Simulation summary

With PBEsol+D3(BJ)+SOC, we obtain for ordered AlAs0.5Sb0.5 in P-4m2, #115 a hole conductivity effective mass (directional harmonic mean) of 0.164 mₑ.
Calculations on B1 iron(II) oxide (+4.5% strain along [111], no Poisson relaxation) with GGA-PBEsol yield a magnetization M of 2.0 μB per atom.
Calculations on ordered Ga0.5In0.5Sb in P3m1, #156 with r²SCAN (remark: doubtful: it includes the strain energy of another functional's geometry) yield a formation energy per atom of -0.2 eV per atom.
With r²SCAN, we obtain for cubic tin(II) telluride (at 1 GPa) (remark: doubtful: the gap is so narrow that the bands may be crossed or inverted) a calculated lowest direct bandgap of 0.035 eV. Measurements on SnTe (NaCl type, Fm-3m) at ambient pressure find a band gap of 0.18 eV (at L).